{"formula": "ordered Cd0.625Hg0.375S", "sg": "P3m1", "case": "P3m1-ordered, unlike-pair fraction 12%", "xc": "DFT (LDA)", "heat of formation [eV atom⁻¹]": -0.5}
{"formula": "intermetallic CaPdNi", "sg": "Imma", "xc": "DFT-PBEsol", "heat of formation [eV atom⁻¹]": -0.4}
{"formula": "InAlTeSe2", "sg": "Cm", "xc": "PET-OMat-S+D3(BJ) (machine-learned potential)", "heat of formation [eV atom⁻¹]": -0.5}
{"formula": "yttrium scandium aluminum nitride (YScAl2N4)", "sg": "I-4m2", "xc": "DFT-PBEsol", "heat of formation [eV atom⁻¹]": -1.4}
{"formula": "Sr2Mg2ZnCu3Si4", "sg": "Cm", "xc": "WC", "heat of formation [eV atom⁻¹]": -0.3}
{"formula": "potassium silver oxide (K7AgO4)", "sg": "Imm2", "xc": "DFT-r2SCAN", "heat of formation [eV atom⁻¹]": -1.0}
{"formula": "Al3PAs2", "sg": "I-4m2", "xc": "DFT-r2SCAN", "heat of formation [eV atom⁻¹]": -0.7}
{"formula": "intermetallic IrRu7", "sg": "Fm-3m", "xc": "RPA@PBEsol", "remark": "doubtful: it includes the strain energy of another functional's geometry", "heat of formation [eV atom⁻¹]": 0.1}
{"formula": "In5Te6", "sg": "C2/m", "xc": "DFT (LDA)", "remark": "doubtful: it includes the strain energy of another functional's geometry", "heat of formation [eV atom⁻¹]": -0.3}
{"formula": "ordered CdSe0.75Te0.25", "sg": "P4/mmm", "xc": "MACE-MPA-0 (machine-learned potential)", "remark": "doubtful: it includes the strain energy of another functional's geometry", "heat of formation [eV atom⁻¹]": -0.4}
{"formula": "LaRuGa3", "sg": "I4mm", "xc": "DFT-PBEsol", "heat of formation [eV atom⁻¹]": -0.5}
{"formula": "GeTiS2Te2", "sg": "P-3m1", "xc": "DFT-HSE06", "remark": "doubtful: it includes the strain energy of another functional's geometry", "heat of formation [eV atom⁻¹]": -0.5}
{"formula": "intermetallic Y4CdAuZn2", "sg": "Pmm2", "xc": "DFT-r2SCAN", "heat of formation [eV atom⁻¹]": -0.5}
{"formula": "MnNi5Ag6", "sg": "Immm", "xc": "rMS-RPBEl", "remark": "doubtful: it includes the strain energy of another functional's geometry", "heat of formation [eV atom⁻¹]": 0.2}
{"formula": "calcium aluminum bismuth oxide (Ca2AlBiO6)", "sg": "I4/m", "xc": "WC", "remark": "doubtful: it includes the strain energy of another functional's geometry", "heat of formation [eV atom⁻¹]": -2.3}
{"formula": "Ti3NbSi2", "sg": "Fmm2", "xc": "PET-OMat-S (machine-learned potential)", "heat of formation [eV atom⁻¹]": -0.7}
{"formula": "intermetallic Ni2CuSn", "sg": "Amm2", "xc": "vdW-DF-cx", "remark": "doubtful: it includes the strain energy of another functional's geometry", "heat of formation [eV atom⁻¹]": -0.1}
{"formula": "intermetallic Sc4Co2NiZn", "sg": "R-3m", "xc": "DFT (LDA)", "remark": "doubtful: it includes the strain energy of another functional's geometry", "heat of formation [eV atom⁻¹]": -0.4}
{"formula": "LiVNO", "sg": "Pmmn", "xc": "DFT-PBEsol", "heat of formation [eV atom⁻¹]": -1.8}
{"formula": "barium silver silicide (BaAg2Si)", "sg": "R3m", "xc": "DFT-HSE06", "heat of formation [eV atom⁻¹]": -0.2}
{"formula": "yttrium silver silicide (Y2Ag5Si2)", "sg": "P4/mmm", "xc": "SevenNet-l3i5 (machine-learned potential)", "heat of formation [eV atom⁻¹]": -0.3}
{"formula": "sodium manganese chloride (Na3MnCl5)", "sg": "I4/mcm", "xc": "DFT-r2SCAN", "heat of formation [eV atom⁻¹]": -1.8}
{"formula": "titanium bismuth phosphide (Ti6Bi2P)", "sg": "P-62m", "xc": "DFT-r2SCAN", "heat of formation [eV atom⁻¹]": -0.6}
{"formula": "scandium indium telluride (ScIn2Te4)", "sg": "R-3m", "xc": "PET-OMAD-S (machine-learned potential)", "remark": "doubtful: it includes the strain energy of another functional's geometry", "heat of formation [eV atom⁻¹]": -0.6}